DFT results

1. one cesium atom on an unsupported 1H-phase WS$_{2}$ monolayer with one sulfur vacancy on the upper side, adsorbed state for incidence from below: r²SCAN+rVV10 net atomic charge of Cs from Bader analysis 0.91 e, Hirshfeld spin moment of Cs 0.00 μB, total magnetization 1 μB, minimum Cs–S distance 3.38 Å
2. single Cs atom on freestanding pristine monolayer HfSe$_{2}$ in the 1T phase, at its adsorption site: r²SCAN+rVV10 net atomic charge of Cs from Bader analysis 0.89 e, minimum Cs–Se distance 3.47 Å